DFT results

| formula | symmetry | system | method | remark | Ir-rich equilibrium activation enthalpy of diffusion via V_Ir, with its most stable site as the zero of energy [eV] | equilibrium Ea for Ir-vacancy-assisted diffusion from the ground-state site, O-rich [eV] |
|---|---|---|---|---|---|---|
| IrO2 | P42/mnm | Mg impurity, chemical-potential range limited by precipitation of the pure elements or by vacancies forming spontaneously, without other compounds as competing phases | PBEsol on r2SCAN geometries | the same calculation in r2SCAN missed its lab check; this route is in doubt | 7.99 | 5.33 |